First-principles data

Formula, Space group, Case, measured, Functional, Cohesive energy (Ec) [eV/atom]
chalcopyrite silver gallium sulfide, "I-42d, no. 122", -, -, r²SCAN, 3.54
B2 RuHf, -, r2SCAN-optimized structure, -, RPA, 7.30
indium(III) chloride, "C2/m, no. 12", -, cohesive energy 2.92 eV per atom (heats of formation), r²SCAN, 2.97
monazite-type strontium selenate, -, -, -, r2SCAN+rVV10, 4.59